Calculated properties

chalcopyrite ZnSiSb2, temperature: 300, bands: hse06, carriers: electrons, doping: 19 / AMSET without the carriers' screening of phonons (r2SCAN's bands fitted to HSE06's, with spin-orbit coupling) / polar optical phonon (POP) fraction of intrinsic electron scattering at room temperature 47 % / inverse electron lifetime due to polar phonons in the impurity-free crystal at room temperature 3.5 per ps / n-type Seebeck coefficient S (10¹⁹ cm⁻³, 300 K, AMSET) -273 μV K⁻¹
Cu3TaTe4 (space group P-43m), temperature: 300, bands: hse06, carriers: electrons, doping: 19 / AMSET without the carriers' screening of phonons (r2SCAN's bands fitted to HSE06's, with spin-orbit coupling) / polar optical phonon (POP) fraction of intrinsic electron scattering at room temperature 73 % / inverse electron lifetime due to polar phonons in the impurity-free crystal at room temperature 11.3 per ps / n-type Seebeck coefficient S (10¹⁹ cm⁻³, 300 K, AMSET) -465 μV K⁻¹
LiCuCl4 (space group P21/c) / AMSET without the carriers' screening of phonons (r2SCAN's bands fitted to HSE06's, with spin-orbit coupling) / polar optical phonon (POP) fraction of intrinsic electron scattering at room temperature 99 % / AMSET n-type PF_best/PF_worst at room temperature and the optimal doping for the best axis 4.6 / peak n-type thermoelectric power factor S²σ at room temperature along the most favorable axis, from AMSET 3.6 μW/(cm K²) / electrical conductivity σ calculated with AMSET for 10¹⁹ cm⁻³ electron doping at room temperature 14 S/cm / μ_n from AMSET at room temperature and 10¹⁹ electrons/cm³ 9 cm²/Vs
tetragonal ordered Ga0.5Al0.5Sb (space group I-42d), temperature: 300, bands: hse06, carriers: electrons, doping: 19 / AMSET without the carriers' screening of phonons (r2SCAN's bands fitted to HSE06's, with spin-orbit coupling) / polar optical phonon (POP) fraction of intrinsic electron scattering at room temperature 57 % / inverse electron lifetime due to polar phonons in the impurity-free crystal at room temperature 5.1 per ps / electrical conductivity σ calculated with AMSET for 10¹⁹ cm⁻³ electron doping at room temperature 730 S/cm / n-type Seebeck coefficient S (10¹⁹ cm⁻³, 300 K, AMSET) -244 μV K⁻¹
Cu9Sc5Se12 (space group Pm) / AMSET without the carriers' screening of phonons (r2SCAN's bands fitted to HSE06's, with spin-orbit coupling) / polar optical phonon (POP) fraction of intrinsic electron scattering at room temperature 94 % / AMSET n-type PF_best/PF_worst at room temperature and the optimal doping for the best axis 1000 / peak n-type thermoelectric power factor S²σ at room temperature along the most favorable axis, from AMSET 11.5 μW/(cm K²) / electrical conductivity σ calculated with AMSET for 10¹⁹ cm⁻³ electron doping at room temperature 34 S/cm / μ_n from AMSET at room temperature and 10¹⁹ electrons/cm³ 21 cm²/Vs
orthorhombic FeAs2 (space group Pnnm) / AMSET without the carriers' screening of phonons (r2SCAN's bands fitted to HSE06's, with spin-orbit coupling) / polar optical phonon (POP) fraction of intrinsic electron scattering at room temperature 90 % / AMSET n-type PF_best/PF_worst at room temperature and the optimal doping for the best axis 4.0 / peak n-type thermoelectric power factor S²σ at room temperature along the most favorable axis, from AMSET 35.9 μW/(cm K²) / electrical conductivity σ calculated with AMSET for 10¹⁹ cm⁻³ electron doping at room temperature 95 S/cm / μ_n from AMSET at room temperature and 10¹⁹ electrons/cm³ 59 cm²/Vs
rhombohedral CdInAsS (space group R3m) / AMSET without the carriers' screening of phonons (r2SCAN's bands fitted to HSE06's, with spin-orbit coupling) / polar optical phonon (POP) fraction of intrinsic electron scattering at room temperature 97 % / AMSET n-type PF_best/PF_worst at room temperature and the optimal doping for the best axis 1.1 / peak n-type thermoelectric power factor S²σ at room temperature along the most favorable axis, from AMSET 4.1 μW/(cm K²) / electrical conductivity σ calculated with AMSET for 10¹⁹ cm⁻³ electron doping at room temperature 700 S/cm / μ_n from AMSET at room temperature and 10¹⁹ electrons/cm³ 437 cm²/Vs
tetragonal ZnH2 (space group P4_2/mnm), temperature: 300, bands: hse06, carriers: electrons, doping: 19 / AMSET (r2SCAN's bands fitted to HSE06's, with spin-orbit coupling) / polar optical phonon (POP) fraction of intrinsic electron scattering at room temperature 54 % / inverse electron lifetime due to polar phonons in the impurity-free crystal at room temperature 4.0 per ps / n-type Seebeck coefficient S (10¹⁹ cm⁻³, 300 K, AMSET) -191 μV K⁻¹
monoclinic Cu2HgSiTeS3 (space group Cm) / AMSET without the carriers' screening of phonons (r2SCAN's bands fitted to HSE06's, with spin-orbit coupling) / polar optical phonon (POP) fraction of intrinsic electron scattering at room temperature 95 % / AMSET n-type PF_best/PF_worst at room temperature and the optimal doping for the best axis 2.2 / peak n-type thermoelectric power factor S²σ at room temperature along the most favorable axis, from AMSET 6.6 μW/(cm K²) / electrical conductivity σ calculated with AMSET for 10¹⁹ cm⁻³ electron doping at room temperature 182 S/cm / μ_n from AMSET at room temperature and 10¹⁹ electrons/cm³ 113 cm²/Vs
shandite-type Co3InSnS2 / AMSET without the carriers' screening of phonons (r2SCAN's bands fitted to HSE06's, with spin-orbit coupling) / polar optical phonon (POP) fraction of intrinsic electron scattering at room temperature 84 % / AMSET n-type PF_best/PF_worst at room temperature and the optimal doping for the best axis 1.5 / peak n-type thermoelectric power factor S²σ at room temperature along the most favorable axis, from AMSET 64.0 μW/(cm K²) / electrical conductivity σ calculated with AMSET for 10¹⁹ cm⁻³ electron doping at room temperature 25 S/cm / μ_n from AMSET at room temperature and 10¹⁹ electrons/cm³ 15 cm²/Vs